{"compound": "H-terminated Si(111) (one H per surface Si atom)", "system": "reaction Si-H* + GaMe3 → Si-GaMe2* + CH4 (ligand exchange on a hydrogen-ended surface), 1.15 nm² cell", "method": "rev-vdW-DF2//r2SCAN+rVV10", "remark": "not checked against measurements", "energy of adsorption of the unreacted species (exothermic taken as negative) [eV]": -0.41, "energy of the separated products relative to the separated reactants [eV]": -0.94, "reaction energy ΔE from non-interacting reactants to adsorbed products, desorption not included [eV]": -1.06, "desorption energy E_des of the gaseous product [eV]": 0.12}